First-principles data

## 2H-stacked WSe2 (P63/mmc) in which niobium substitutes for 2% of the tungsten atoms (impurity density 3.2×10²⁰ cm⁻³), neutral dopants periodically arranged in the layered bulk, cell fixed to the undoped r2SCAN+rVV10 one, spin-orbit interaction omitted
r2SCAN on r2SCAN+rVV10 geometries results
remark: the same calculation in HSE06 missed its lab check; the sampled k-points may miss some valleys
optical effective mass of the undoped host with the same number of holes in a jellium background: 0.858 m_e
unscreened plasma energy Ep of the host crystal with the same hole density compensated by jellium instead of dopant ions: 0.720 eV

## SiGe (F-43m) with 6.25% of the Ge atoms replaced by In (1.5×10²¹ cm⁻³), ordered alloy, neutral dopants in a periodic supercell, undoped r2SCAN lattice parameters, without SOC
r2SCAN results
remark: the same calculation in HSE06 missed its lab check
optical effective mass of the undoped host at the same hole concentration in the rigid-band approximation: 0.347 m_e
unscreened plasma frequency ħω_p (rigid-band model of the undoped host, same hole density): 2.41 eV

## Si3Ge:Ga (P-4m2, 12.5% of Ge sites, [Ga] = 1.5×10²¹ cm⁻³), ordered alloy, neutral dopants in a periodic supercell, undoped r2SCAN lattice parameters, without SOC
LAK on r2SCAN geometries results
remark: the same calculation in HSE06 missed its lab check
optical effective mass of the undoped host at the same hole concentration in the rigid-band approximation: 0.389 m_e
unscreened plasma frequency ħω_p (rigid-band model of the undoped host, same hole density): 2.31 eV

## 2H-stacked WS2 (P63/mmc) in which niobium substitutes for 3.12% of the tungsten atoms (impurity density 5.7×10²⁰ cm⁻³), neutral dopants periodically arranged in the layered bulk, cell fixed to the undoped r2SCAN+rVV10 one, spin-orbit interaction omitted
LAK on r2SCAN+rVV10 geometries results
remark: the same calculation in HSE06 missed its lab check
optical effective mass of the undoped host at the same hole concentration in the rigid-band approximation: 0.744 m_e
unscreened plasma frequency ħω_p (rigid-band model of the undoped host, same hole density): 1.03 eV

## 3C-SiC (space group F-43m) doped with 1.5×10²¹ cm⁻³ P occupying 3.12% of the Si sites, periodic charge-neutral doping, pristine r2SCAN lattice constants, SOC not included
LAK on r2SCAN geometries results
remark: the same calculation in HSE06 missed its lab check
optical effective mass for the same electron doping modeled by a rigid Fermi-level shift in the undoped host: 0.379 m_e
unscreened plasma energy Ep for an equal density of conduction electrons in the frozen band structure of the undoped crystal: 2.34 eV

## 1.0×10²¹ cm⁻³ As-doped SiC (polytype 4H, P63mc, Si-site dopant fraction 2.08%), neutral dopant in a periodic supercell, quasi-cubic site with 4 C neighbors, undoped r2SCAN lattice parameters, 3m site symmetry, without SOC
r2SCAN results
remark: the same calculation in HSE06 missed its lab check; another form is close in energy, and other methods may prefer it
optical effective mass for the same electron doping modeled by a rigid Fermi-level shift in the undoped host: 0.430 m_e
unscreened plasma energy Ep for an equal density of conduction electrons in the frozen band structure of the undoped crystal: 1.80 eV

## 3C-SiC (F-43m) with Sb on 3.12% of the C sites (1.5×10²¹ cm⁻³), periodic array of neutral dopants, at the undoped r2SCAN lattice, no spin-orbit coupling
TASK on r2SCAN geometries results
remark: the same calculation in HSE06 missed its lab check
optical effective mass for the same electron doping modeled by a rigid Fermi-level shift in the undoped host: 0.348 m_e
unscreened plasma energy Ep for an equal density of conduction electrons in the frozen band structure of the undoped crystal: 2.45 eV

## bulk SiGe (F-43m) in which 3.7% of the silicon sites are occupied by boron (impurity density 8.7×10²⁰ cm⁻³), ordered alloy, neutral dopants in a periodic supercell, undoped r2SCAN lattice parameters, without SOC
LAK on r2SCAN geometries results
remark: the same calculation in HSE06 missed its lab check
optical effective mass of the undoped host at the same hole concentration in the rigid-band approximation: 0.342 m_e
unscreened plasma frequency ħω_p (rigid-band model of the undoped host, same hole density): 1.87 eV

## 2H-stacked MoSe2 (P63/mmc) in which niobium substitutes for 2% of the molybdenum atoms (impurity density 3.2×10²⁰ cm⁻³), neutral dopants periodically arranged in the layered bulk, cell fixed to the undoped r2SCAN+rVV10 one, spin-orbit interaction omitted
r2SCAN on r2SCAN+rVV10 geometries results
remark: the same calculation in HSE06 missed its lab check
optical effective mass of the undoped host at the same hole concentration in the rigid-band approximation: 0.960 m_e
unscreened plasma frequency ħω_p (rigid-band model of the undoped host, same hole density): 0.681 eV

## Si3Ge:Bi (P-4m2, 12.5% of Ge sites, [Bi] = 1.5×10²¹ cm⁻³), ordered alloy, neutral dopants in a periodic supercell, undoped r2SCAN lattice parameters, without SOC
LAK on r2SCAN geometries results
remark: the same calculation in HSE06 missed its lab check; the sampled k-points may miss some valleys
Drude effective mass of the pure host with as many conduction electrons on a homogeneous positive background: 0.473 m_e
Drude plasma frequency of the pristine host with the same electron concentration and a uniform compensating background: 2.10 eV

## Si (Fd-3m) doped with 1.56 at.% substitutional B (7.7×10²⁰ cm⁻³), periodic charge-neutral doping, pristine r2SCAN lattice constants, SOC not included
LAK on r2SCAN geometries results
remark: the same calculation in HSE06 missed its lab check
optical effective mass of the undoped host at the same hole concentration in the rigid-band approximation: 0.380 m_e
unscreened plasma frequency ħω_p (rigid-band model of the undoped host, same hole density): 1.68 eV

## 2H-MoSe2 (P63/mmc) with As on 1.56% of the Se sites (5.0×10²⁰ cm⁻³), bulk layered crystal, periodic array of neutral dopants, at the undoped r2SCAN+rVV10 lattice, no spin-orbit coupling
LAK on r2SCAN+rVV10 geometries results
remark: the same calculation in HSE06 missed its lab check; the sampled k-points may miss some valleys
optical effective mass of the undoped host with the same number of holes in a jellium background: 0.988 m_e
unscreened plasma energy Ep of the host crystal with the same hole density compensated by jellium instead of dopant ions: 0.839 eV

## 2H-stacked WS2 (P63/mmc) in which tantalum substitutes for 3.12% of the tungsten atoms (impurity density 5.7×10²⁰ cm⁻³), neutral dopants periodically arranged in the layered bulk, cell fixed to the undoped r2SCAN+rVV10 one, spin-orbit interaction omitted
HSE06 on r2SCAN+rVV10 geometries results
remark: this method missed its lab check
optical effective mass of the undoped host at the same hole concentration in the rigid-band approximation: 0.715 m_e
unscreened plasma frequency ħω_p (rigid-band model of the undoped host, same hole density): 1.05 eV

## SiGe (F-43m) with 6.25% of the Si atoms replaced by Al (1.5×10²¹ cm⁻³), ordered alloy, neutral dopants in a periodic supercell, undoped r2SCAN lattice parameters, without SOC
TASK on r2SCAN geometries results
remark: the same calculation in HSE06 missed its lab check
optical effective mass of the undoped host at the same hole concentration in the rigid-band approximation: 0.321 m_e
unscreened plasma frequency ħω_p (rigid-band model of the undoped host, same hole density): 2.51 eV

## bulk SiGe (F-43m) in which 3.7% of the silicon sites are occupied by phosphorus (impurity density 8.7×10²⁰ cm⁻³), ordered alloy, neutral dopants in a periodic supercell, undoped r2SCAN lattice parameters, without SOC
LAK on r2SCAN geometries results
remark: the same calculation in HSE06 missed its lab check
optical effective mass for the same electron doping modeled by a rigid Fermi-level shift in the undoped host: 0.385 m_e
unscreened plasma energy Ep for an equal density of conduction electrons in the frozen band structure of the undoped crystal: 1.76 eV

## Te-doped Si3Ge (P-4m2, 6.25% of Ge sites substituted, 7.5×10²⁰ cm⁻³), ordered alloy, neutral dopants in a periodic supercell, undoped r2SCAN lattice parameters, without SOC
TASK on r2SCAN geometries results
remark: the same calculation in HSE06 missed its lab check
optical effective mass for the same electron doping modeled by a rigid Fermi-level shift in the undoped host: 0.453 m_e
unscreened plasma energy Ep for an equal density of conduction electrons in the frozen band structure of the undoped crystal: 2.14 eV